Simulation summary

Fe$_{3}$MnTe$_{4}$ (Cm) | r²SCAN | electron effective mass perpendicular to the ab plane 1.2 mₑ | b-axis electron effective mass 4.2 mₑ | m$_{e}$* along a 17 mₑ
RuNiSrB$_{2}$ (I$\bar{4}$m2) | r²SCAN | magnitude of the Ni quadrupole coupling constant 7.01 MHz | highest nuclear quadrupole resonance frequency of nickel 3.50 MHz | V$_{zz}$(Ru) 9.47 ×10²¹ V/m² | η of the EFG at Ru 0.00 | magnitude of the Ru quadrupole coupling constant 105 MHz | highest nuclear quadrupole resonance frequency of ruthenium 31.6 MHz
C$_{17}$H$_{14}$O (P$\bar{1}$) | r2SCAN+rVV10 | formation energy relative to the convex hull 171 meV per atom | cohesion energy 5.26 eV atom⁻¹ | mass density 1.33 g/cm^3
Al$_{3}$Cu$_{2}$IrZrHf$_{2}$ (Amm2) | r²SCAN | Hf 5d electron count per atom (filled states) 3.0 | E$_{F}$-referenced center of mass of the occupied Hf 5d partial DOS -2.12 eV | Zr 4d electron count per atom (filled states) 3.1 | E$_{F}$-referenced center of mass of the occupied Zr 4d partial DOS -1.94 eV | Ir 5d electron count per atom (filled states) 8.1 | E$_{F}$-referenced center of mass of the occupied Ir 5d partial DOS -3.30 eV